Relaxed structures from a DFT study of the reaction O-H* + Zr(OMe)4 → O-Zr(OMe)3* + MeOH (first ligand exchange) on hydroxylated α-Al2O3(0001), with 15.3 bridging OH per nm²

They can include metastable forms, forms that only their symmetry keeps from distorting, and reference structures, such as a clean host or a free molecule. Many lattices were held, and may come from another functional. Learned potentials proposed many of the starting structures, and made any amorphous part.

A free molecule (4 C, 12 H, 4 O and 1 Zr atoms), relaxed in r2SCAN+rVV10:
21
pbc="F F F"
Zr 0.014 0 -0.006
C -1.691 -0.346 2.831
O -0.977 -0.205 1.643
H -2.605 -0.929 2.666
H -1.088 -0.861 3.588
H -1.977 0.635 3.23
C -1.591 -1.581 -2.458
O -0.914 -0.92 -1.433
H -1.853 -0.884 -3.262
H -0.968 -2.378 -2.882
H -2.516 -2.034 -2.081
C 3.05 -1.306 0.391
O 1.782 -0.756 0.21
H 3.812 -0.518 0.43
H 3.299 -1.983 -0.435
H 3.096 -1.874 1.327
C 0.228 3.233 -0.763
O 0.157 1.879 -0.439
H 1.262 3.526 -0.977
H -0.382 3.452 -1.648
H -0.139 3.849 0.067

A slab (49 Al, 4 C, 33 H, 88 O and 1 Zr atoms), relaxed in r2SCAN+rVV10 with the first 35 atoms held:
175
Lattice="12.5758 0 0 -6.2879 10.891 0 0 0 25" pbc="T T F"
Al 0.001 0 6
Al 8.085 1.556 6
Al 3.594 3.112 6
Al -0.897 4.668 6
Al 7.187 6.224 6
Al 2.696 7.78 6
Al -1.796 9.335 6
O 11.002 0.59 6.137
O 1.299 1.069 6.137
O 3.871 1.453 6.137
O 6.511 2.146 6.137
O 9.383 2.625 6.137
O -0.621 3.009 6.137
O 2.019 3.702 6.137
O 4.892 4.181 6.137
O 7.464 4.565 6.137
O -2.472 5.258 6.137
O 0.401 5.737 6.137
O 2.972 6.121 6.137
O 5.612 6.814 6.137
O -4.091 7.293 6.137
O -1.519 7.677 6.137
O 1.121 8.369 6.137
O 3.994 8.848 6.137
O 6.565 9.233 6.137
O -3.37 9.925 6.137
O -0.498 10.404 6.137
O 2.074 10.788 6.137
Al 5.39 1.038 7.002
Al 0.899 2.594 7.002
Al 8.984 4.149 7.002
Al 4.492 5.705 7.002
Al 0.001 7.261 7.002
Al -4.49 8.817 7.002
Al 3.594 10.373 7.002
Al 2.695 0.516 7.279
Al 10.778 2.074 7.281
Al 6.292 3.63 7.278
Al 1.796 5.189 7.272
Al -2.695 6.743 7.28
Al 5.393 8.299 7.279
Al 0.898 9.856 7.28
O 4.275 0.068 8.284
O 6.785 0.558 8.281
O 9.599 0.932 8.28
O -0.215 1.622 8.285
O 2.294 2.114 8.271
O 5.107 2.485 8.274
O 7.869 3.175 8.283
O 10.383 3.664 8.28
O 0.609 4.046 8.277
O 3.379 4.736 8.266
O 5.893 5.227 8.272
O 8.703 5.595 8.278
O -1.115 6.293 8.279
O 1.396 6.785 8.274
O 4.213 7.157 8.268
O 6.975 7.846 8.278
O -3.092 8.34 8.278
O -0.286 8.714 8.281
O 2.479 9.404 8.277
O 4.993 9.896 8.279
O -4.774 10.268 8.28
Al 3.596 3.112 9.121
Al -0.907 4.668 9.149
Al 2.7 7.786 9.139
Al 8.086 1.552 9.16
Al 7.195 6.221 9.153
Al -1.802 9.336 9.159
Al -6.286 10.886 9.159
Al 5.385 1.034 9.615
Al 0.89 2.581 9.597
Al 8.978 4.142 9.619
Al 4.512 5.709 9.589
Al -0.009 7.282 9.601
Al -4.491 8.815 9.613
Al 3.595 10.377 9.615
O 2.198 3.611 10.425
O 4.705 4.07 10.44
O 2.978 6.357 10.416
O 8.359 0.122 10.462
O 11.189 0.479 10.474
O 1.106 0.965 10.477
O 3.847 1.674 10.456
O 6.684 2.031 10.477
O 9.201 2.516 10.474
O -0.599 3.23 10.49
O 7.457 4.781 10.464
O -2.275 5.134 10.461
O 0.208 5.644 10.455
O 5.807 6.699 10.452
O 8.304 7.177 10.457
O -1.524 7.9 10.468
O 1.309 8.256 10.466
O 3.819 8.739 10.454
O 6.567 9.451 10.468
O -3.189 9.816 10.472
O -0.685 10.293 10.474
Al 1.808 5.234 11.256
Al 2.681 0.522 11.419
Al 10.786 2.069 11.416
Al 6.282 3.62 11.42
Al -2.702 6.727 11.384
Al 5.406 8.277 11.413
Al 0.907 9.851 11.392
Al 8.059 1.575 11.733
Al 3.583 3.118 11.655
Al -0.888 4.686 11.727
Al 7.166 6.228 11.721
Al 2.724 7.816 11.707
Al -1.822 9.364 11.729
Al 6.252 10.868 11.728
H 1.069 3.385 12.542
O 3.202 4.705 12.513
H 3.987 5.298 12.525
O 4.239 7.309 12.524
O 4.05 0.001 12.622
O 6.927 0.43 12.599
O 9.598 1.106 12.575
O 2.356 2.105 12.579
O 5.067 2.675 12.578
O 7.651 3.094 12.628
O -1.987 3.553 12.614
O 0.729 4.302 12.619
O 6.004 5.117 12.576
O 8.703 5.745 12.555
O -1.344 6.189 12.614
O 1.686 6.622 12.617
O 6.785 7.751 12.62
O -2.951 8.219 12.594
H 7.546 8.356 12.649
O -0.278 8.839 12.589
O 2.263 9.308 12.612
O 5.122 9.746 12.592
O -4.77 10.461 12.582
H 4.782 0.64 12.687
O -0.464 1.46 12.679
H 8.388 3.729 12.655
H -0.722 6.923 12.711
H 3.017 9.921 12.678
H 0.371 1.905 12.857
H 1.002 7.058 13.162
H 7.275 0.184 13.46
H 9.776 1.33 13.49
H 2.659 2.224 13.516
H 4.995 2.96 13.5
H -1.675 3.343 13.499
H 6.251 4.882 13.475
H 8.886 5.953 13.472
H 4.256 7.24 13.49
H -2.647 7.978 13.473
H -0.123 9.116 13.496
H 5.411 9.459 13.462
H -4.583 10.7 13.492
Zr 2.023 5.108 14.445
O 3.206 3.361 14.782
O 0.758 6.672 14.891
O 3.621 6.143 15.122
H -1.097 4.804 15.163
H 5.665 6.432 15.155
H -0.994 3.026 15.377
H 5.123 4.755 15.462
O 0.785 4.03 15.603
C 4.882 5.818 15.63
C -0.6 3.998 15.73
H 3.905 1.719 15.821
H -0.913 7.422 15.84
C 3.284 2.615 15.973
C 0.134 7.139 16.045
H 2.288 2.304 16.314
H 0.648 8.029 16.438
H 4.932 6.003 16.712
H 3.74 3.199 16.787
H -0.906 4.092 16.782
H 0.117 6.385 16.844

A slab (49 Al, 4 C, 33 H, 88 O and 1 Zr atoms), relaxed in r2SCAN+rVV10 with the first 35 atoms held:
175
Lattice="12.5758 0 0 -6.2879 10.891 0 0 0 25" pbc="T T F"
Al 0.001 0 6
Al 8.085 1.556 6
Al 3.594 3.112 6
Al -0.897 4.668 6
Al 7.187 6.224 6
Al 2.696 7.78 6
Al -1.796 9.335 6
O 11.002 0.59 6.137
O 1.299 1.069 6.137
O 3.871 1.453 6.137
O 6.511 2.146 6.137
O 9.383 2.625 6.137
O -0.621 3.009 6.137
O 2.019 3.702 6.137
O 4.892 4.181 6.137
O 7.464 4.565 6.137
O -2.472 5.258 6.137
O 0.401 5.737 6.137
O 2.972 6.121 6.137
O 5.612 6.814 6.137
O -4.091 7.293 6.137
O -1.519 7.677 6.137
O 1.121 8.369 6.137
O 3.994 8.848 6.137
O 6.565 9.233 6.137
O -3.37 9.925 6.137
O -0.498 10.404 6.137
O 2.074 10.788 6.137
Al 5.39 1.038 7.002
Al 0.899 2.594 7.002
Al 8.984 4.149 7.002
Al 4.492 5.705 7.002
Al 0.001 7.261 7.002
Al -4.49 8.817 7.002
Al 3.594 10.373 7.002
Al 2.694 0.517 7.281
Al 10.779 2.073 7.281
Al 6.291 3.63 7.278
Al 1.796 5.189 7.273
Al -2.694 6.744 7.278
Al 5.392 8.298 7.279
Al 0.898 9.855 7.28
O 4.272 0.07 8.286
O 6.786 0.557 8.281
O 9.597 0.93 8.282
O -0.216 1.621 8.284
O 2.294 2.113 8.277
O 5.105 2.485 8.281
O 7.871 3.174 8.282
O 10.384 3.665 8.28
O 0.612 4.041 8.273
O 3.382 4.733 8.266
O 5.895 5.225 8.274
O 8.704 5.596 8.277
O -1.117 6.293 8.272
O 1.397 6.787 8.27
O 4.216 7.158 8.267
O 6.974 7.845 8.279
O -3.096 8.342 8.276
O -0.287 8.716 8.277
O 2.481 9.405 8.276
O 4.991 9.893 8.28
O -4.777 10.268 8.281
Al 3.592 3.115 9.135
Al -0.901 4.671 9.143
Al 2.702 7.785 9.14
Al 8.085 1.55 9.157
Al 7.198 6.221 9.152
Al -1.803 9.336 9.159
Al 6.287 10.886 9.156
Al 5.38 1.037 9.617
Al 0.895 2.585 9.601
Al 8.984 4.142 9.613
Al 4.512 5.707 9.588
Al -0.009 7.28 9.599
Al -4.494 8.815 9.614
Al 3.59 10.366 9.615
O 2.2 3.617 10.438
O 0.203 5.63 10.427
O 2.983 6.348 10.399
O 8.361 0.113 10.475
O 11.184 0.47 10.472
O 1.102 0.962 10.477
O 3.845 1.683 10.474
O 6.693 2.03 10.47
O 9.203 2.514 10.474
O -0.603 3.222 10.485
O 4.707 4.074 10.453
O 7.467 4.782 10.462
O -2.278 5.132 10.464
O 5.811 6.695 10.454
O 8.308 7.18 10.463
O -1.529 7.904 10.451
O 1.309 8.267 10.452
O 3.801 8.734 10.469
O 6.558 9.445 10.469
O -3.196 9.816 10.475
O -0.694 10.298 10.471
Al 1.803 5.249 11.275
Al 2.675 0.523 11.418
Al 10.789 2.063 11.406
Al 6.293 3.623 11.395
Al -2.678 6.735 11.383
Al 5.385 8.268 11.405
Al 0.891 9.849 11.393
Al 8.069 1.572 11.73
Al 3.578 3.134 11.685
Al -0.891 4.677 11.714
Al 7.182 6.234 11.717
Al 2.665 7.755 11.711
Al -1.829 9.369 11.734
Al 6.243 10.858 11.724
O 4.218 7.301 12.523
O -0.281 8.887 12.549
O 4.034 0.008 12.622
O 6.934 0.44 12.592
O 9.606 1.103 12.58
O 2.342 2.112 12.584
O 5.089 2.662 12.567
O 7.657 3.093 12.629
H 1.081 3.415 12.648
O -1.983 3.548 12.629
O 0.7 4.313 12.625
O 3.208 4.69 12.574
O 6.032 5.112 12.583
H 3.98 5.292 12.553
O 8.724 5.754 12.563
O -1.283 6.209 12.589
O 1.587 6.606 12.556
H -0.533 6.832 12.582
O 6.773 7.748 12.626
O -2.934 8.212 12.613
O 5.113 9.74 12.604
O -4.778 10.453 12.581
H 4.774 0.637 12.677
O -0.451 1.465 12.665
H 0.402 1.908 12.744
H 8.397 3.725 12.662
H 7.527 8.362 12.658
O 2.274 9.281 12.66
H 3.053 9.872 12.689
H 7.223 0.182 13.469
H 9.771 1.373 13.484
H 2.482 2.248 13.548
H 5.193 2.915 13.486
H -1.592 3.303 13.473
H 6.345 4.853 13.454
H 8.883 6.008 13.474
H 4.301 7.233 13.482
H -2.552 7.935 13.451
H -0.082 8.848 13.488
H 5.447 9.438 13.453
H -4.585 10.688 13.49
H 1.827 8.465 14.099
Zr 1.795 5.528 14.3
O 1.38 7.935 14.81
O 2.269 3.569 14.858
O 3.516 6.193 15.136
H 5.569 6.014 15.243
H -1.817 5.622 15.279
H 4.658 4.479 15.381
O 0.225 5.511 15.491
C 4.651 5.551 15.64
H -1.014 7.152 15.691
C -0.994 6.063 15.862
C 1.731 8.459 16.09
C 2.062 3.135 16.18
H 1.418 9.506 16.177
H 2.44 2.11 16.31
H 2.807 8.37 16.264
H 0.997 3.149 16.452
H 4.692 5.628 16.736
H 1.203 7.866 16.837
H 2.591 3.77 16.909
H -1.194 5.884 16.928

A slab (49 Al, 4 C, 33 H, 88 O and 1 Zr atoms), relaxed in r2SCAN+rVV10 with the first 35 atoms held:
175
Lattice="12.5758 0 0 -6.2879 10.891 0 0 0 25" pbc="T T F"
Al 0.001 0 6
Al 8.085 1.556 6
Al 3.594 3.112 6
Al -0.897 4.668 6
Al 7.187 6.224 6
Al 2.696 7.78 6
Al -1.796 9.335 6
O 11.002 0.59 6.137
O 1.299 1.069 6.137
O 3.871 1.453 6.137
O 6.511 2.146 6.137
O 9.383 2.625 6.137
O -0.621 3.009 6.137
O 2.019 3.702 6.137
O 4.892 4.181 6.137
O 7.464 4.565 6.137
O -2.472 5.258 6.137
O 0.401 5.737 6.137
O 2.972 6.121 6.137
O 5.612 6.814 6.137
O -4.091 7.293 6.137
O -1.519 7.677 6.137
O 1.121 8.369 6.137
O 3.994 8.848 6.137
O 6.565 9.233 6.137
O -3.37 9.925 6.137
O -0.498 10.404 6.137
O 2.074 10.789 6.137
Al 5.391 1.038 7.002
Al 0.899 2.594 7.002
Al 8.984 4.149 7.002
Al 4.492 5.705 7.002
Al 0.001 7.261 7.002
Al -4.491 8.817 7.002
Al 3.594 10.373 7.002
Al 2.695 0.516 7.28
Al 10.78 2.073 7.279
Al 6.291 3.631 7.278
Al 1.797 5.189 7.273
Al -2.695 6.744 7.279
Al 5.393 8.298 7.279
Al 0.898 9.856 7.279
O 4.274 0.071 8.284
O 6.785 0.561 8.278
O 9.599 0.932 8.278
O -0.214 1.619 8.282
O 2.295 2.115 8.278
O 5.106 2.489 8.281
O 7.871 3.176 8.281
O 10.385 3.666 8.28
O 0.612 4.041 8.273
O 3.38 4.734 8.27
O 5.892 5.223 8.276
O 8.704 5.595 8.279
O -1.117 6.293 8.275
O 1.395 6.786 8.27
O 4.211 7.155 8.27
O 6.977 7.843 8.278
O -3.092 8.34 8.277
O -0.287 8.715 8.278
O 2.477 9.404 8.275
O 4.992 9.893 8.275
O -4.773 10.266 8.279
Al 3.594 3.115 9.135
Al -0.899 4.67 9.141
Al 2.696 7.783 9.14
Al 8.085 1.553 9.154
Al 7.195 6.221 9.152
Al -1.802 9.337 9.158
Al 6.292 10.881 9.154
Al 5.382 1.04 9.615
Al 0.897 2.578 9.597
Al 8.983 4.147 9.616
Al 4.504 5.713 9.595
Al -0.014 7.277 9.601
Al -4.487 8.809 9.617
Al 3.591 10.37 9.607
O 2.196 3.62 10.441
O 0.21 5.629 10.432
O 2.965 6.347 10.419
O 5.814 6.697 10.445
O 3.809 8.737 10.447
O 8.359 0.127 10.457
O 11.187 0.466 10.466
O 1.105 0.955 10.469
O 3.85 1.685 10.468
O 6.689 2.038 10.471
O 9.204 2.517 10.471
O -0.601 3.216 10.481
O 4.693 4.083 10.468
O 7.462 4.782 10.465
O -2.275 5.134 10.469
O 8.316 7.177 10.47
O -1.524 7.905 10.464
O 1.303 8.261 10.462
O 6.564 9.441 10.465
O -3.187 9.814 10.473
O -0.686 10.302 10.468
Al 1.793 5.237 11.278
Al 2.685 0.517 11.417
Al 10.787 2.048 11.398
Al 6.287 3.629 11.403
Al -2.673 6.73 11.418
Al 5.391 8.266 11.41
Al 0.905 9.865 11.385
Al 8.065 1.583 11.725
Al 3.569 3.133 11.687
Al -0.904 4.651 11.706
Al 7.172 6.238 11.715
Al 2.705 7.82 11.709
Al -1.81 9.354 11.727
Al 6.252 10.848 11.722
O 2.345 2.089 12.548
O 4.217 7.318 12.493
O 6.934 0.451 12.604
O 9.601 1.094 12.569
O 5.079 2.673 12.569
O 7.649 3.099 12.63
H 1.067 3.417 12.603
O -1.99 3.513 12.622
O 0.692 4.318 12.632
O 3.16 4.701 12.619
O 6.006 5.123 12.579
H 3.956 5.275 12.6
O 8.695 5.75 12.578
O -1.294 6.163 12.554
O 1.571 6.669 12.603
H 0.684 7.083 12.621
O 6.776 7.751 12.622
O -2.927 8.213 12.619
O -0.256 8.875 12.574
O 2.268 9.328 12.609
O 5.116 9.744 12.592
O -4.769 10.447 12.579
O -2.236 10.883 12.622
H 4.788 0.626 12.676
O -0.439 1.462 12.657
H 0.423 1.898 12.697
H 8.382 3.738 12.668
H 7.527 8.368 12.651
H 3.033 9.929 12.653
H 7.318 0.173 13.44
H 4.22 7.037 13.434
H 9.768 1.343 13.479
H 2.445 2.258 13.524
H 5.211 2.873 13.497
H -1.602 3.252 13.461
H 6.291 4.899 13.468
H 8.826 6.016 13.489
H -0.92 6.274 13.468
H -2.575 7.995 13.485
H -0.107 9.153 13.48
H 5.4 9.421 13.451
H -4.587 10.69 13.488
Zr 1.843 5.273 14.551
O 2.163 3.243 14.832
O 0.001 6.166 14.774
O 3.532 6.395 14.817
H 3.407 8.449 15.046
H 0.656 1.861 15.196
C 3.607 7.543 15.638
C 1.474 2.386 15.716
H -1.808 6.114 15.766
C -0.79 6.518 15.881
H -0.868 7.613 15.969
H 2.159 1.627 16.119
H 4.611 7.628 16.074
O 1.724 5.298 16.549
H 2.876 7.502 16.455
H 1.041 2.937 16.559
H -0.36 6.13 16.81
H 3.186 3.945 17.147
C 2.683 4.868 17.472
H 3.462 5.628 17.625
H 2.21 4.672 18.444

A slab (49 Al, 4 C, 33 H, 88 O and 1 Zr atoms), relaxed in r2SCAN+rVV10 with the first 35 atoms held:
175
Lattice="12.5758 0 0 -6.2879 10.891 0 0 0 25" pbc="T T F"
Al 0.001 0 6
Al 8.085 1.556 6
Al 3.594 3.112 6
Al -0.897 4.668 6
Al 7.187 6.224 6
Al 2.696 7.78 6
Al -1.796 9.335 6
O 11.002 0.59 6.137
O 1.299 1.069 6.137
O 3.871 1.453 6.137
O 6.511 2.146 6.137
O 9.383 2.625 6.137
O -0.621 3.009 6.137
O 2.019 3.702 6.137
O 4.892 4.181 6.137
O 7.464 4.565 6.137
O -2.472 5.258 6.137
O 0.401 5.737 6.137
O 2.972 6.121 6.137
O 5.612 6.814 6.137
O -4.091 7.293 6.137
O -1.519 7.677 6.137
O 1.121 8.369 6.137
O 3.994 8.848 6.137
O 6.565 9.233 6.137
O -3.37 9.925 6.137
O -0.498 10.404 6.137
O 2.074 10.789 6.137
Al 5.391 1.038 7.002
Al 0.899 2.594 7.002
Al 8.984 4.149 7.002
Al 4.492 5.705 7.002
Al 0.001 7.261 7.002
Al -4.491 8.817 7.002
Al 3.594 10.373 7.002
Al 2.695 0.516 7.28
Al 10.78 2.073 7.279
Al 6.291 3.631 7.279
Al 1.796 5.189 7.273
Al -2.695 6.744 7.279
Al 5.393 8.298 7.279
Al 0.898 9.856 7.278
O 4.274 0.071 8.284
O 6.785 0.561 8.278
O 9.599 0.932 8.278
O -0.214 1.619 8.282
O 2.295 2.115 8.278
O 5.105 2.489 8.281
O 7.871 3.176 8.282
O 10.385 3.666 8.28
O 0.612 4.041 8.274
O 3.379 4.734 8.271
O 5.892 5.223 8.276
O 8.704 5.595 8.279
O -1.117 6.293 8.275
O 1.395 6.786 8.27
O 4.211 7.155 8.27
O 6.976 7.843 8.278
O -3.092 8.34 8.276
O -0.287 8.715 8.278
O 2.477 9.404 8.276
O 4.992 9.893 8.275
O -4.773 10.266 8.279
Al 3.594 3.115 9.136
Al -0.899 4.67 9.14
Al 2.696 7.783 9.14
Al 8.086 1.553 9.154
Al 7.196 6.221 9.152
Al -1.802 9.337 9.157
Al 6.292 10.881 9.154
Al 5.383 1.04 9.615
Al 0.897 2.578 9.597
Al 8.984 4.146 9.615
Al 4.504 5.713 9.595
Al -0.014 7.277 9.601
Al -4.487 8.808 9.616
Al 3.591 10.371 9.608
O 2.197 3.618 10.443
O 0.211 5.629 10.432
O 2.965 6.348 10.42
O 5.814 6.697 10.445
O 3.809 8.738 10.448
O 8.36 0.127 10.457
O 11.188 0.466 10.466
O 1.106 0.955 10.471
O 3.849 1.685 10.47
O 6.689 2.038 10.471
O 9.204 2.517 10.472
O -0.601 3.216 10.481
O 4.693 4.082 10.468
O 7.463 4.782 10.465
O -2.275 5.134 10.467
O 8.316 7.177 10.469
O -1.524 7.905 10.462
O 1.303 8.26 10.464
O 6.564 9.441 10.465
O -3.187 9.813 10.472
O -0.685 10.302 10.467
Al 1.794 5.236 11.277
Al 2.686 0.515 11.415
Al 10.787 2.049 11.399
Al 6.287 3.629 11.403
Al -2.673 6.729 11.417
Al 5.391 8.267 11.409
Al 0.904 9.866 11.385
Al 8.065 1.584 11.726
Al 3.57 3.133 11.688
Al -0.902 4.652 11.705
Al 7.172 6.238 11.714
Al 2.704 7.821 11.711
Al -1.81 9.353 11.725
Al 6.253 10.85 11.722
O 4.217 7.32 12.493
O 6.934 0.452 12.604
O 9.603 1.093 12.567
O 2.345 2.089 12.554
O 5.079 2.673 12.57
O 7.649 3.1 12.63
H 1.068 3.418 12.607
O -1.99 3.515 12.619
O 0.694 4.319 12.629
O 3.161 4.701 12.617
O 6.005 5.124 12.578
H 3.96 5.271 12.6
O 8.695 5.751 12.579
O -1.291 6.167 12.55
O 1.57 6.669 12.608
H 0.681 7.079 12.625
O 6.777 7.752 12.621
O -2.927 8.213 12.618
H 7.529 8.368 12.648
O -0.257 8.877 12.573
O 2.267 9.328 12.611
O 5.118 9.745 12.593
O -4.767 10.446 12.576
O -2.235 10.883 12.619
H 4.789 0.624 12.674
O -0.439 1.462 12.659
H 0.421 1.9 12.705
H 8.383 3.738 12.668
H 3.034 9.927 12.655
H 7.319 0.173 13.44
H 4.224 7.033 13.432
H 5.41 9.418 13.448
H 9.779 1.325 13.48
H 2.447 2.246 13.529
H 5.214 2.871 13.498
H -1.609 3.259 13.464
H 6.29 4.898 13.467
H 8.823 6.021 13.489
H -0.936 6.252 13.476
H -2.565 7.991 13.48
H -0.111 9.154 13.48
H -4.578 10.681 13.486
Zr 1.848 5.283 14.545
O 2.153 3.26 14.848
O -0.023 6.133 14.764
O 3.561 6.369 14.814
H 3.745 8.401 15.153
H 0.762 1.778 15.26
H -1.73 6.901 15.615
C 3.761 7.446 15.702
C 1.475 2.442 15.776
C -0.748 6.496 15.911
H 4.735 7.351 16.2
H 2.188 1.815 16.326
H 0.912 3.039 16.504
O 1.712 5.366 16.541
H -0.224 7.262 16.495
H 2.981 7.486 16.472
H -0.917 5.641 16.575
H 3.638 4.702 16.991
C 2.681 4.965 17.469
H 2.34 4.087 18.035
H 2.879 5.767 18.193

A slab (49 Al, 4 C, 33 H, 88 O and 1 Zr atoms), relaxed in r2SCAN+rVV10 with the first 35 atoms held:
175
Lattice="12.5758 0 0 -6.2879 10.891 0 0 0 25" pbc="T T F"
Al 0.001 0 6
Al 8.085 1.556 6
Al 3.594 3.112 6
Al -0.897 4.668 6
Al 7.187 6.224 6
Al 2.696 7.78 6
Al -1.796 9.335 6
O 11.002 0.59 6.137
O 1.299 1.069 6.137
O 3.871 1.453 6.137
O 6.511 2.146 6.137
O 9.383 2.625 6.137
O -0.621 3.009 6.137
O 2.019 3.702 6.137
O 4.892 4.181 6.137
O 7.464 4.565 6.137
O -2.472 5.258 6.137
O 0.401 5.737 6.137
O 2.972 6.121 6.137
O 5.612 6.814 6.137
O -4.091 7.293 6.137
O -1.519 7.677 6.137
O 1.121 8.369 6.137
O 3.994 8.848 6.137
O 6.565 9.233 6.137
O -3.37 9.925 6.137
O -0.498 10.404 6.137
O 2.074 10.789 6.137
Al 5.391 1.038 7.002
Al 0.899 2.594 7.002
Al 8.984 4.149 7.002
Al 4.492 5.705 7.002
Al 0.001 7.261 7.002
Al -4.491 8.817 7.002
Al 3.594 10.373 7.002
Al 2.695 0.515 7.28
Al 10.779 2.072 7.28
Al 6.291 3.631 7.279
Al 1.797 5.189 7.271
Al -2.695 6.744 7.279
Al 5.392 8.298 7.28
Al 0.899 9.857 7.279
O 4.273 0.071 8.285
O 6.786 0.562 8.28
O 9.601 0.934 8.279
O -0.213 1.615 8.282
O 2.295 2.11 8.274
O 5.105 2.488 8.28
O 7.871 3.177 8.283
O 10.383 3.667 8.277
O 0.612 4.04 8.27
O 3.379 4.734 8.27
O 5.893 5.225 8.277
O 8.704 5.596 8.28
O -1.118 6.295 8.269
O 1.397 6.788 8.267
O 4.212 7.156 8.269
O 6.977 7.843 8.28
O -3.092 8.339 8.279
O -0.289 8.715 8.279
O 2.479 9.407 8.277
O 4.992 9.893 8.278
O -4.773 10.265 8.282
Al 3.594 3.112 9.131
Al -0.902 4.671 9.129
Al 2.698 7.787 9.141
Al 8.088 1.556 9.158
Al 7.196 6.222 9.155
Al -1.803 9.338 9.16
Al 6.29 10.877 9.16
Al 5.386 1.041 9.616
Al 0.89 2.569 9.591
Al 8.984 4.148 9.618
Al 4.508 5.714 9.595
Al -0.013 7.283 9.594
Al -4.49 8.806 9.62
Al 3.594 10.374 9.616
O 2.201 3.597 10.426
O 0.207 5.632 10.413
O 2.968 6.355 10.414
O 8.361 0.134 10.458
O 11.19 0.471 10.474
O 1.11 0.956 10.477
O 3.853 1.683 10.475
O 6.688 2.042 10.473
O 9.206 2.525 10.478
O -0.607 3.212 10.469
O 4.696 4.08 10.46
O 7.464 4.786 10.469
O -2.273 5.141 10.465
O 5.81 6.701 10.452
O 8.318 7.178 10.476
O -1.518 7.896 10.474
O 1.303 8.266 10.455
O 3.809 8.735 10.457
O 6.563 9.44 10.47
O -3.184 9.807 10.474
O -0.688 10.3 10.467
Al 1.799 5.226 11.232
Al 2.69 0.509 11.402
Al 10.789 2.056 11.425
Al 6.286 3.634 11.411
Al -2.667 6.724 11.426
Al 5.383 8.263 11.426
Al 0.904 9.874 11.387
Al 8.065 1.592 11.731
Al 3.573 3.142 11.683
Al -0.889 4.647 11.682
Al 7.179 6.238 11.717
Al 2.691 7.827 11.715
Al -1.806 9.352 11.733
Al 6.255 10.853 11.729
O 0.726 4.298 12.547
O 4.188 7.331 12.539
O 4.05 -0.001 12.62
O 6.924 0.463 12.597
O 9.595 1.108 12.58
O 2.355 2.095 12.586
O 5.07 2.689 12.584
O 7.645 3.106 12.632
H 1.108 3.399 12.565
O -1.968 3.538 12.625
O 3.126 4.71 12.56
O 6 5.134 12.566
H 3.929 5.265 12.633
O 8.708 5.757 12.591
O -1.232 6.174 12.577
O 1.517 6.676 12.57
H 0.611 7.063 12.561
O 6.772 7.745 12.63
O -2.911 8.205 12.632
O -0.252 8.888 12.569
O 2.259 9.338 12.601
O 5.115 9.744 12.588
O -4.76 10.445 12.572
H 4.801 0.617 12.671
O -0.457 1.445 12.674
H 8.375 3.746 12.683
H 7.513 8.372 12.66
H 3.025 9.936 12.662
H 0.366 1.916 12.832
H 7.282 0.19 13.446
H 9.774 1.373 13.483
H 2.597 2.04 13.522
H 5.206 2.92 13.505
H -1.586 3.414 13.504
H 6.197 4.955 13.488
H -1.152 5.929 13.531
H 8.794 6.049 13.5
H 4.239 7.013 13.464
H -2.525 7.984 13.484
H -0.076 9.104 13.487
H 5.353 9.443 13.468
H -4.572 10.631 13.493
Zr 1.725 5.357 14.422
O -0.334 5.021 14.832
O 3.692 5.935 14.798
O 2.082 3.53 15.206
H 2.854 8.305 15.307
H 1.644 1.537 15.541
H 0.239 2.632 15.524
H 1.241 9.011 15.499
O 1.291 6.954 15.554
C 1.297 2.548 15.817
H -2.132 5.23 15.828
C 1.891 8.181 15.824
C -1.046 5.305 16.007
C 4.316 6.065 16.045
H 5.117 6.819 16.005
H 4.766 5.111 16.36
H -0.819 6.313 16.381
H -0.805 4.59 16.809
H 3.613 6.37 16.833
H 1.354 2.613 16.912
H 2.059 8.308 16.904
